Simulation summary

SnMg3SeTe3 (No. 25) was studied in DFT (PBEsol), where its theoretical minimum direct band gap equals 1.263 eV.
CaMgTe2 (No. 166) was studied in DFT (LDA), where its θ_D from the mean sound velocity equals 271.3 K.
Within TASK, orthorhombic strontium zirconate (No. 62) ([010], [100] shear strain component = +6.75%) is found to have a theoretical minimum direct band gap of 4.764 eV.
Within hybrid DFT (HSE06), half-Heusler CuMgBi (F-43m) (remark: without LO-TO splitting) is found to have a maximum zone-center phonon frequency (no LO-TO splitting) of 184 cm^-1.
Within DFT (PBEsol), ScZrN (No. 156) is found to have a (ρλ)_avg over directions of 20.73 10⁻¹⁶ Ω m², a product of resistivity and electron mean free path in the ab plane of 18.66 10⁻¹⁶ Ω m², a ρ_0λ along c of 26.63 10⁻¹⁶ Ω m² and a Poisson's ratio ν_H in the Hill approximation of 0.353.
Within PET-MAD-S 1.6 (machine-learned potential), Cd6Te5Se (No. 157) is found to have a formation enthalpy of -0.6 eV/atom.
Within PET-MAD-S 1.6 (machine-learned potential), Cd2SnGeN4 (No. 82) (using the Zn2SnGeN4 cell parameters) is found to have a lowest optical phonon frequency at Γ (imaginary shown as negative) of 87.43 cm^-1.
magnesium cyanamide (MgCN2) (No. 166) (biaxial ε_∥ = +1%, (0001) plane) was studied in DFT (r2SCAN), where its lowest optical phonon frequency at Γ (imaginary shown as negative) equals 255.6 cm^-1, its average ε_∞ equals 3.197, its static refractive index n(0) averaged over directions equals 1.788 and its double refraction (n_e − n_o) equals 0.503.